First-principles data

Sr7Cu16MgO24 [No. 5]
functional: r²SCAN+U
E_form: -1.55 eV atom⁻¹

Hf5NiSn3 [No. 193], (11-20) surface, no spin
functional: r2SCAN meta-GGA
electron work function: 4.19 eV

ordered CdSnSb0.5As1.5 [No. 5], Ag at an interstitial site
functional: a hydrogen-like model (on r²SCAN+rVV10's band mass)
remark: a hydrogen-like estimate
donor ionisation energy (EC − ED): 0.00 eV
distance of the deepest charge transition level from the closer band edge: 0.00 eV

SrAg2In [No. 62]
functional: r2SCAN meta-GGA
volume: 25.3 A^3/atom

CuO2 [No. 136]
functional: r2SCAN meta-GGA
net magnetization: 0.00 μB/atom

La2(CN2)NCl [No. 65]
functional: r²SCAN+rVV10
rigidity modulus: 27 GPa
elastic modulus: 73 GPa

AgZn2InTe4 [I-42m]
functional: r²SCAN+rVV10
net magnetization: 0.00 μB/atom

Pt2Au13 [No. 2]
functional: r2SCAN meta-GGA
volume: 17.2 A^3/atom

La3Zn11 [No. 71], (012) surface
functional: r²SCAN+rVV10
E_surf: 1.28 J/m2

rocksalt PbSe [No. 225], H at an interstitial site
functional: a hydrogen-like model (on r²SCAN+rVV10's band mass)
remark: a hydrogen-like estimate
donor ionisation energy EC − ED calculated with DD-RSH-CAM: 0.00 eV
deepest defect level from the nearest band edge (DD-RSH-CAM): 0.00 eV

TiCoPt [I4mm]
functional: r2SCAN meta-GGA
bulk modulus K: 188 GPa

CoPt3 [Pm-3m], (111) surface
functional: PET-MAD, on structures that it relaxed and DFT didn't
remark: on (111), C next to Co, H to Co and Pt
dissociative adsorption barrier of gas-phase CH4 (MLIP, on MLIP-relaxed structures): 0.27 eV
energy barrier for CH4(ads) dissociation from a machine learning force field (MLFF), with structures optimised by the same model: 0.41 eV
energy of the CH4 dissociation transition state, optimised and evaluated with a machine-learned interatomic potential: 0.27 eV

Co4Al3Ge [No. 166]
functional: r2SCAN meta-GGA
bulk modulus K: 188 GPa

Hf4AlSi [No. 97]
functional: r2SCAN meta-GGA
E_form: -0.56 eV atom⁻¹

Sr2Cu2ZnO2S2 [No. 139]
functional: r2SCAN meta-GGA
E_form: -1.65 eV atom⁻¹

Na2MgBr4 [No. 65]
functional: HSE06 hybrid DFT
computed Eg (direct): 5.48 eV

Y3Pt2Ga9 [No. 71], (121) surface
functional: r2SCAN meta-GGA
remark: perhaps lowered by a distortion
E_surf: 1.21 J/m2

ThAl2 [No. 194], (10-10) surface
functional: r²SCAN+rVV10
E_surf: 1.53 J/m2

CuCdAuSiSe2S2 [No. 4], (100) surface
functional: RPBE
RPBE ΔE_ads(*H): 1.09 eV

PtTe2Cl6 [No. 2]
functional: r²SCAN+rVV10
volume: 28.1 A^3/atom

Mg24Ni7CoO32 [No. 221]
functional: r²SCAN+U
mass density: 4.39 g/cm³
decomposition energy ΔEd (compound minus competing phases): 0 meV/atom

G-phase Ti6Ni16Ge7
functional: DFT-LDA
computed Eg: 0.00 eV

Ag11CuAl12Se12S12 [No. 1]
functional: HSEsol
net magnetization: 0.00 μB/atom

La3GaSe6 [No. 36]
functional: HSE06 hybrid DFT
computed Eg (direct): 2.53 eV

ScCrO3 [No. 62]
functional: r²SCAN (on a learned potential's structures, which DFT didn't relax again where its forces were small, with any size correction from that potential's own relaxations)
remark: here with no correction for the supercell's size
3D O vacancy migration barrier: 0.99 eV

LiGdO2 [No. 62]
functional: r2SCAN meta-GGA
E_form: -3.07 eV atom⁻¹

Y3SbTe2 [No. 139]
functional: r²SCAN+rVV10
mass density: 6.11 g/cm³
decomposition energy ΔEd (compound minus competing phases): 9 meV/atom
E_coh per atom: 5.01 eV atom⁻¹
DOS at EF: 0.43 per eV per atom

Ca2Ge3O8 [No. 12]
functional: DD-RSH-CAM with spin-orbit coupling
computed Eg: 6.86 eV

Zn3Al2Se6 [No. 146]
functional: r²SCAN+rVV10
mass density: 4.64 g/cm³
decomposition energy ΔEd (compound minus competing phases): 22 meV/atom
E_coh per atom: 3.51 eV atom⁻¹

Ba3Hf2O7 [No. 139], ion: Cu, by: interstitial, directions: 1
functional: HSE06 (on a learned potential's structures, which DFT didn't relax again where its forces were small, with any size correction from that potential's own relaxations, and in HSE06's lattice)
HSE06 diffusion barrier for interstitial copper along the most favourable path: 0.467 eV

KTaWO6 [R3m]
functional: HSE06 hybrid DFT
computed Eg (direct): 3.21 eV

MoCrP2 [No. 31]
functional: r2SCAN meta-GGA
maximum local magnetic moment: 2.36 Bohr magnetons
magnetization: 0.00 T
magnitude of the spin polarisation P at the Fermi energy: 0.00 %
energy by which FM order is favored over the best competing order: -116 meV per magnetic atom